Computed values

[r2SCAN+SOC] C₈H₁₄O₄ (space group P2₁/c): valence spin splitting = 0.00 meV, valence spin splitting coefficient α = 0.00 eV Å, conduction spin splitting = 0.00 meV, conduction spin splitting coefficient α = 0.00 eV Å
[DFT (r2SCAN)] FeCo₂ZnC (space group C2/m): electrons per atom (filled shells, C 2p) = 3.6, band centre from the Fermi level (filled shells, C 2p) = -5.67 eV
[DFT (r2SCAN)] LaAu₂(SO₄)₄ (space group C2/m): other spins edge below the valence band top = 1.43 eV, other spins edge above the conduction band bottom = 0.00 eV
[r2SCAN+rVV10] NpHfSe₄ (space group Imma): formation energy = -1.52 eV per atom
[DFT (r2SCAN)] Pd₈InAl₂ (space group C2/m): electrons per atom (filled shells, Pd 4d) = 9.4, band centre from the Fermi level (filled shells, Pd 4d) = -2.94 eV, electrons per atom (filled shells, In 5s) = 1.1, band centre from the Fermi level (filled shells, In 5s) = -6.32 eV, electrons per atom (filled shells, In 5p) = 2.0, band centre from the Fermi level (filled shells, In 5p) = -3.55 eV
[DFT (r2SCAN)] K₂PbCu(NO₂)₆ (potassium lead copper nitrite) (space group Fmmm): bulk over shear modulus = 2.97, longitudinal sound speed = 3.81 km/s, transverse sound speed = 1.84 km/s, mean sound speed = 2.07 km/s, Debye temperature = 257 K, minimum lattice thermal conductivity = 0.73 W/(m K)
[r2SCAN+rVV10] Ga₂Nb₃S₆ (space group R32): formation energy = -1.05 eV per atom
[DFT (r2SCAN)] Li₄RaP₂ (space group R-3m): mean Bader basin volume (Li) = 3.9 Å³, mean Bader basin volume (Ra) = 32.9 Å³, mean Bader basin volume (P) = 45.8 Å³
[DFT (r2SCAN)] Ba(ClO₃)₂ (barium chlorate) (space group Fdd2): shear modulus = 13.3 GPa, Young's modulus = 35.0 GPa, Poisson ratio = 0.32, density = 3.31 g/cm³, hydrostatic bulk modulus = 31.5 GPa, universal anisotropy index = 0.68
[r2SCAN+rVV10] Na₃Li₂Br₃Cl₂ (space group I4/mmm): energy above hull = 50 meV/atom, cohesive energy = 3.25 eV/atom, density = 2.75 g/cm³
[DFT (r2SCAN)] Ca3Mn4Si4 (space group I-43m): electrons per atom (filled shells, Mn 3d) = 5.7, band centre from the valence band top (filled shells, Mn 3d) = -2.91 eV, electrons per atom (filled shells, Si 3p) = 3.8, band centre from the valence band top (filled shells, Si 3p) = -2.48 eV
[DFT (r2SCAN)] Y₂Zn₃ (space group Immm): unscreened plasma energy of free electrons = 4.16 eV, least unscreened plasma energy over polarisations = 2.96 eV, lowest plasmon = 12.75 eV, plasmonic quality −ε1/ε2 at 633 nm = 0.87, sunlight absorbed by an opaque piece = 37 %, daylight through a 10 nm film = 40 %
[DFT (r2SCAN)] Ta4Nb4W (space group I4/mmm): nearest neighbours (Ta–W) = 2.80 Å, nearest neighbours (Nb–Nb) = 2.83 Å
[DFT (r2SCAN)] Ca₂Fe₂Co₃C₄ (space group Fmmm): reflectance (450 nm) = 47 %, reflectance (550 nm) = 49 %, reflectance (633 nm) = 53 %, reflectance (650 nm) = 53 %
[DFT (r2SCAN)] ScV₂B₆ (space group P6/mmm): log moment slope with log volume = 6.66, hydrostatic bulk modulus = 211 GPa
[DFT (r2SCAN)] Zr4O5N2 (space group I4cm): mean Bader basin volume (Zr) = 10.2 Å³, mean Bader basin volume (O) = 12.1 Å³, mean Bader basin volume (N) = 14.9 Å³